| compound | case | functional | remark | adsorption energy E_ads (negative = bound) [eV] |
|---|---|---|---|---|
| HI* on CO-precovered Mo(110), 12.5 CO nm⁻² | 1.12 nm² surface supercell | rev-vdW-DF2 | this method missed its lab check on clean surfaces | -0.15 |
| CH3 adsorbed on the (10-15) face of ruthenium with an existing adlayer of 1.8 EtCp/nm² | 1.69 nm² surface supercell | rev-vdW-DF2 | this method missed its lab check on clean surfaces | -2.49 |